scalar-relativistic r2SCAN gives an isolated pair of neutral Be and Rb atoms (lowest electronic state found, classical scattering by the repulsive part of the potential, Be striking Rb at rest, by laboratory energy) (remark: not checked against measurements) a nuclear stopping cross section at 111 eV of 46.5 eV Å², a nuclear stopping cross section at 332 eV of 68.9 eV Å², a nuclear stopping cross section at 1105 eV of 96.6 eV Å² and a nuclear stopping cross section at 3316 eV of 110 eV Å².
scalar-relativistic r2SCAN gives an isolated pair of neutral H and V atoms (lowest electronic state found, classical scattering by the repulsive part of the potential, V striking H at rest, by laboratory energy) (remark: not checked against measurements) a nuclear stopping cross section at 5154 eV of 154 eV Å², a nuclear stopping cross section at 15461 eV of 209 eV Å², a nuclear stopping cross section at 51537 eV of 223 eV Å² and a nuclear stopping cross section at 154612 eV of 182 eV Å².
scalar-relativistic r2SCAN predicts that an isolated pair of neutral Al and Te atoms (lowest electronic state found, classical scattering by the repulsive part of the potential, Al striking Te at rest, by laboratory energy) (remark: not checked against measurements) has a nuclear stopping cross section at 121 eV of 140 eV Å², a nuclear stopping cross section at 363 eV of 248 eV Å², a nuclear stopping cross section at 1211 eV of 424 eV Å² and a nuclear stopping cross section at 3634 eV of 599 eV Å².
scalar-relativistic r2SCAN predicts that an isolated pair of neutral V and Au atoms (lowest electronic state found, classical scattering by the repulsive part of the potential, Au striking V at rest, by laboratory energy) (remark: not checked against measurements) has a nuclear stopping cross section at 487 eV of 687 eV Å², a nuclear stopping cross section at 1460 eV of 1320 eV Å², a nuclear stopping cross section at 4867 eV of 2510 eV Å² and a nuclear stopping cross section at 14600 eV of 4080 eV Å².
scalar-relativistic r2SCAN gives a two-atom system of uncharged N and Ir in free space (lowest electronic state obtained, classical binary collision, repulsive part of the potential only, iridium on nitrogen at rest, incident energy in the lab frame) (remark: not checked against measurements) a nuclear stopping cross section at 1472 eV of 487 eV Å², a nuclear stopping cross section at 4417 eV of 936 eV Å², a nuclear stopping cross section at 14723 eV of 1640 eV Å² and a nuclear stopping cross section at 44169 eV of 2360 eV Å².
scalar-relativistic r2SCAN gives a two-atom system of uncharged N and I in free space (lowest electronic state obtained, classical binary collision, repulsive part of the potential only, iodine on nitrogen at rest, incident energy in the lab frame) (remark: not checked against measurements) a nuclear stopping cross section at 1006 eV of 569 eV Å², a nuclear stopping cross section at 3018 eV of 983 eV Å², a nuclear stopping cross section at 10060 eV of 1560 eV Å² and a nuclear stopping cross section at 30180 eV of 2080 eV Å².
scalar-relativistic r2SCAN gives a two-atom system of uncharged Ga and I in free space (lowest electronic state obtained, classical binary collision, repulsive part of the potential only, gallium on iodine at rest, incident energy in the lab frame) (remark: not checked against measurements) a nuclear stopping cross section at 155 eV of 331 eV Å², a nuclear stopping cross section at 465 eV of 628 eV Å², a nuclear stopping cross section at 1549 eV of 1170 eV Å² and a nuclear stopping cross section at 4648 eV of 1840 eV Å².
scalar-relativistic r2SCAN predicts that a two-atom system of uncharged Ru and Pb in free space (lowest electronic state obtained, classical binary collision, repulsive part of the potential only, ruthenium on lead at rest, incident energy in the lab frame) (remark: not checked against measurements) has a nuclear stopping cross section at 149 eV of 373 eV Å², a nuclear stopping cross section at 446 eV of 729 eV Å², a nuclear stopping cross section at 1488 eV of 1390 eV Å² and a nuclear stopping cross section at 4463 eV of 2350 eV Å².
scalar-relativistic r2SCAN gives a two-atom system of uncharged As and I in free space (lowest electronic state obtained, classical binary collision, repulsive part of the potential only, arsenic on iodine at rest, incident energy in the lab frame) (remark: not checked against measurements) a nuclear stopping cross section at 159 eV of 374 eV Å², a nuclear stopping cross section at 477 eV of 696 eV Å², a nuclear stopping cross section at 1590 eV of 1290 eV Å² and a nuclear stopping cross section at 4771 eV of 2010 eV Å².
scalar-relativistic r2SCAN gives a two-atom system of uncharged Ar and Ru in free space (lowest electronic state obtained, classical binary collision, repulsive part of the potential only, ruthenium on argon at rest, incident energy in the lab frame) (remark: not checked against measurements) a nuclear stopping cross section at 353 eV of 554 eV Å², a nuclear stopping cross section at 1059 eV of 1030 eV Å², a nuclear stopping cross section at 3530 eV of 1830 eV Å² and a nuclear stopping cross section at 10590 eV of 2670 eV Å².
scalar-relativistic r2SCAN gives a two-atom system of uncharged Lu and Ir in free space (lowest electronic state obtained, classical binary collision, repulsive part of the potential only, lutetium on iridium at rest, incident energy in the lab frame) (remark: not checked against measurements) a nuclear stopping cross section at 191 eV of 475 eV Å², a nuclear stopping cross section at 573 eV of 984 eV Å², a nuclear stopping cross section at 1910 eV of 2020 eV Å² and a nuclear stopping cross section at 5731 eV of 3610 eV Å².
scalar-relativistic r2SCAN gives a two-atom system of uncharged Cu and Rh in free space (lowest electronic state obtained, classical binary collision, repulsive part of the potential only, rhodium on copper at rest, incident energy in the lab frame) (remark: not checked against measurements) a nuclear stopping cross section at 262 eV of 489 eV Å², a nuclear stopping cross section at 786 eV of 936 eV Å², a nuclear stopping cross section at 2619 eV of 1740 eV Å² and a nuclear stopping cross section at 7858 eV of 2870 eV Å².
scalar-relativistic r2SCAN predicts that a two-atom system of uncharged K and Hg in free space (lowest electronic state obtained, classical binary collision, repulsive part of the potential only, mercury on potassium at rest, incident energy in the lab frame) (remark: not checked against measurements) has a nuclear stopping cross section at 613 eV of 780 eV Å², a nuclear stopping cross section at 1839 eV of 1420 eV Å², a nuclear stopping cross section at 6130 eV of 2590 eV Å² and a nuclear stopping cross section at 18391 eV of 4040 eV Å².
scalar-relativistic r2SCAN gives an isolated pair of neutral Ga and Pt atoms (lowest electronic state found, classical scattering by the repulsive part of the potential, Pt striking Ga at rest, by laboratory energy) (remark: not checked against measurements) a nuclear stopping cross section at 380 eV of 675 eV Å², a nuclear stopping cross section at 1139 eV of 1320 eV Å², a nuclear stopping cross section at 3798 eV of 2500 eV Å² and a nuclear stopping cross section at 11394 eV of 4210 eV Å².
scalar-relativistic r2SCAN predicts that a two-atom system of uncharged Ne and Zr in free space (lowest electronic state obtained, classical binary collision, repulsive part of the potential only, zirconium on neon at rest, incident energy in the lab frame) (remark: not checked against measurements) has a nuclear stopping cross section at 552 eV of 506 eV Å², a nuclear stopping cross section at 1656 eV of 872 eV Å², a nuclear stopping cross section at 5521 eV of 1470 eV Å² and a nuclear stopping cross section at 16562 eV of 2000 eV Å².
scalar-relativistic r2SCAN gives an isolated pair of neutral Fe and Ga atoms (lowest electronic state found, classical scattering by the repulsive part of the potential, Ga striking Fe at rest, by laboratory energy) (remark: not checked against measurements) a nuclear stopping cross section at 225 eV of 392 eV Å², a nuclear stopping cross section at 675 eV of 727 eV Å², a nuclear stopping cross section at 2249 eV of 1260 eV Å² and a nuclear stopping cross section at 6746 eV of 1950 eV Å².
scalar-relativistic r2SCAN predicts that an isolated pair of neutral O and Ba atoms (lowest electronic state found, classical scattering by the repulsive part of the potential, Ba striking O at rest, by laboratory energy) (remark: not checked against measurements) has a nuclear stopping cross section at 958 eV of 553 eV Å², a nuclear stopping cross section at 2875 eV of 1030 eV Å², a nuclear stopping cross section at 9583 eV of 1680 eV Å² and a nuclear stopping cross section at 28750 eV of 2310 eV Å².
scalar-relativistic r2SCAN predicts that a two-atom system of uncharged H and Hf in free space (lowest electronic state obtained, classical binary collision, repulsive part of the potential only, hydrogen on hafnium at rest, incident energy in the lab frame) (remark: not checked against measurements) has a nuclear stopping cross section at 101 eV of 1.32 eV Å², a nuclear stopping cross section at 302 eV of 1.92 eV Å², a nuclear stopping cross section at 1006 eV of 2.49 eV Å² and a nuclear stopping cross section at 3017 eV of 2.77 eV Å².
scalar-relativistic r2SCAN predicts that a two-atom system of uncharged Se and Te in free space (lowest electronic state obtained, classical binary collision, repulsive part of the potential only, selenium on tellurium at rest, incident energy in the lab frame) (remark: not checked against measurements) has a nuclear stopping cross section at 162 eV of 385 eV Å², a nuclear stopping cross section at 486 eV of 722 eV Å², a nuclear stopping cross section at 1619 eV of 1340 eV Å² and a nuclear stopping cross section at 4857 eV of 2100 eV Å².
scalar-relativistic r2SCAN predicts that a two-atom system of uncharged Li and Cl in free space (lowest electronic state obtained, classical binary collision, repulsive part of the potential only, chlorine on lithium at rest, incident energy in the lab frame) (remark: not checked against measurements) has a nuclear stopping cross section at 611 eV of 250 eV Å², a nuclear stopping cross section at 1832 eV of 348 eV Å², a nuclear stopping cross section at 6108 eV of 434 eV Å² and a nuclear stopping cross section at 18324 eV of 409 eV Å².
scalar-relativistic r2SCAN gives an isolated pair of neutral Al and Br atoms (lowest electronic state found, classical scattering by the repulsive part of the potential, Br striking Al at rest, by laboratory energy) (remark: not checked against measurements) a nuclear stopping cross section at 396 eV of 524 eV Å², a nuclear stopping cross section at 1188 eV of 881 eV Å², a nuclear stopping cross section at 3961 eV of 1460 eV Å² and a nuclear stopping cross section at 11884 eV of 2000 eV Å².
scalar-relativistic r2SCAN gives a two-atom system of uncharged F and Os in free space (lowest electronic state obtained, classical binary collision, repulsive part of the potential only, fluorine on osmium at rest, incident energy in the lab frame) (remark: not checked against measurements) a nuclear stopping cross section at 110 eV of 53.5 eV Å², a nuclear stopping cross section at 330 eV of 100 eV Å², a nuclear stopping cross section at 1100 eV of 180 eV Å² and a nuclear stopping cross section at 3300 eV of 267 eV Å².
scalar-relativistic r2SCAN gives a two-atom system of uncharged Y and Zr in free space (lowest electronic state obtained, classical binary collision, repulsive part of the potential only, yttrium on zirconium at rest, incident energy in the lab frame) (remark: not checked against measurements) a nuclear stopping cross section at 197 eV of 482 eV Å², a nuclear stopping cross section at 592 eV of 918 eV Å², a nuclear stopping cross section at 1975 eV of 1640 eV Å² and a nuclear stopping cross section at 5924 eV of 2540 eV Å².
scalar-relativistic r2SCAN predicts that an isolated pair of neutral Ni and Se atoms (lowest electronic state found, classical scattering by the repulsive part of the potential, Se striking Ni at rest, by laboratory energy) (remark: not checked against measurements) has a nuclear stopping cross section at 235 eV of 410 eV Å², a nuclear stopping cross section at 704 eV of 794 eV Å², a nuclear stopping cross section at 2345 eV of 1460 eV Å² and a nuclear stopping cross section at 7036 eV of 2220 eV Å².
scalar-relativistic r2SCAN gives a two-atom system of uncharged Li and Tl in free space (lowest electronic state obtained, classical binary collision, repulsive part of the potential only, thallium on lithium at rest, incident energy in the lab frame) (remark: not checked against measurements) a nuclear stopping cross section at 3045 eV of 465 eV Å², a nuclear stopping cross section at 9135 eV of 739 eV Å², a nuclear stopping cross section at 30450 eV of 1090 eV Å² and a nuclear stopping cross section at 91349 eV of 1380 eV Å².
scalar-relativistic r2SCAN predicts that an isolated pair of neutral Se and Au atoms (lowest electronic state found, classical scattering by the repulsive part of the potential, Au striking Se at rest, by laboratory energy) (remark: not checked against measurements) has a nuclear stopping cross section at 349 eV of 690 eV Å², a nuclear stopping cross section at 1048 eV of 1370 eV Å², a nuclear stopping cross section at 3494 eV of 2620 eV Å² and a nuclear stopping cross section at 10482 eV of 4330 eV Å².
scalar-relativistic r2SCAN predicts that a two-atom system of uncharged Co and Xe in free space (lowest electronic state obtained, classical binary collision, repulsive part of the potential only, cobalt on xenon at rest, incident energy in the lab frame) (remark: not checked against measurements) has a nuclear stopping cross section at 145 eV of 272 eV Å², a nuclear stopping cross section at 435 eV of 517 eV Å², a nuclear stopping cross section at 1449 eV of 951 eV Å² and a nuclear stopping cross section at 4347 eV of 1510 eV Å².
scalar-relativistic r2SCAN predicts that an isolated pair of neutral Ga and Re atoms (lowest electronic state found, classical scattering by the repulsive part of the potential, Re striking Ga at rest, by laboratory energy) (remark: not checked against measurements) has a nuclear stopping cross section at 367 eV of 658 eV Å², a nuclear stopping cross section at 1101 eV of 1260 eV Å², a nuclear stopping cross section at 3671 eV of 2400 eV Å² and a nuclear stopping cross section at 11012 eV of 4060 eV Å².
scalar-relativistic r2SCAN predicts that a two-atom system of uncharged Co and Zn in free space (lowest electronic state obtained, classical binary collision, repulsive part of the potential only, cobalt on zinc at rest, incident energy in the lab frame) (remark: not checked against measurements) has a nuclear stopping cross section at 190 eV of 327 eV Å², a nuclear stopping cross section at 570 eV of 609 eV Å², a nuclear stopping cross section at 1901 eV of 1060 eV Å² and a nuclear stopping cross section at 5704 eV of 1650 eV Å².
scalar-relativistic r2SCAN predicts that a two-atom system of uncharged Ca and Pd in free space (lowest electronic state obtained, classical binary collision, repulsive part of the potential only, palladium on calcium at rest, incident energy in the lab frame) (remark: not checked against measurements) has a nuclear stopping cross section at 366 eV of 559 eV Å², a nuclear stopping cross section at 1097 eV of 1060 eV Å², a nuclear stopping cross section at 3655 eV of 1950 eV Å² and a nuclear stopping cross section at 10966 eV of 2930 eV Å².
scalar-relativistic r2SCAN gives a two-atom system of uncharged Ni and Sb in free space (lowest electronic state obtained, classical binary collision, repulsive part of the potential only, antimony on nickel at rest, incident energy in the lab frame) (remark: not checked against measurements) a nuclear stopping cross section at 307 eV of 582 eV Å², a nuclear stopping cross section at 922 eV of 1130 eV Å², a nuclear stopping cross section at 3075 eV of 2040 eV Å² and a nuclear stopping cross section at 9224 eV of 3260 eV Å².
scalar-relativistic r2SCAN gives an isolated pair of neutral W and Re atoms (lowest electronic state found, classical scattering by the repulsive part of the potential, Re striking W at rest, by laboratory energy) (remark: not checked against measurements) a nuclear stopping cross section at 201 eV of 500 eV Å², a nuclear stopping cross section at 604 eV of 1040 eV Å², a nuclear stopping cross section at 2013 eV of 2140 eV Å² and a nuclear stopping cross section at 6039 eV of 3830 eV Å².